compound & symmetry & method & volume [Å³ per atom] \\
\hline
InNpO6Sr2 & P21/c & r2SCAN+U & 14.6 \\
CsPuVCl6 & P312 & r2SCAN+U & 35.0 \\